First-principles data

Q: What does LDA give for a (111) film of IrSi2 (about 10 Å thick, with Ge for the outermost Si)?
A: The density of states within about 0.2 eV of the Fermi level is 0.537 states/eV per atom.

Task: estimate the PBEsol+SOC result for a (0001) slab of gray antimony (Sb) (11.0 Å thick film) (remark: doubtful: the k-mesh, or the interpolation on it, may be too coarse).
Answer: density of states within about 0.2 eV of the Fermi level 0.089 states/eV per atom

Q: What does r²SCAN give for a (001) slab of CrMoSi2 (space group P21) (4.7 Å thick film) (remark: doubtful: the average over energy may be far from the value at the Fermi level itself, and can even change the other way)?
A: The density of states within about 0.2 eV of the Fermi level is 0.791 states/eV per atom.

Q: What does PBEsol give for a (11-20) slab of PdBi (space group P63/mmc) (6.4 Å thick film)?
A: The density of states within about 0.2 eV of the Fermi level is 0.749 states/eV per atom.